Computed values

Y2TiPt4Ga3 (P-4m2)
functional: r²SCAN
formation energy: -1.05 eV/atom

RbKV2Br8 (R-3)
functional: r²SCAN+U+rVV10
volume: 34.7 Å³/atom

Pd4Pt5Zn (P4/mmm)
functional: r²SCAN
unscreened plasma energy of free electrons: 6.22 eV
least unscreened plasma energy over polarisations: 4.77 eV
plasmonic quality −ε1/ε2 at 633 nm: 0.89
sunlight absorbed by an opaque piece: 23 %
daylight through a 10 nm film: 20 %
width of hyperbolic range: 0.00 eV

NaBaIr (R-3m)
functional: r²SCAN
sizes of spin moments (with spin-orbit coupling, Ir): 0.51 μB